{"compound": "Cu2O(100) with 5.6 bridging OH per nm² (a model of copper's native oxide) versus amorphous SiO2 with 4.1 OH per nm²", "system": "initial uptake of MoCl5 after the inhibitor butylphosphonic acid (100 Pa; a full layer wherever it stays), precursor at 10 Pa", "method": "transition-state theory on rev-vdW-DF2//r²SCAN+rVV10 (no better than guessing on published processes)", "remark": "this method missed its lab check on sticking probabilities; first steps on ideal surfaces, not a film's selectivity; one patch of a glass that a learned potential made; the slab has a lower form; this approach missed its lab check on selectivity; uptake on SiO2 is rough; uptake on oxidised Cu may be too low", "log10 of the uptake rate ratio, surface-oxidized Cu versus SiO2, 250 °C": -41.6, "log10 of the uptake rate ratio, surface-oxidized Cu versus SiO2, 400 °C": -32.1, "log10 of the uptake rate ratio, surface-oxidized Cu versus SiO2, 550 °C": -26.1}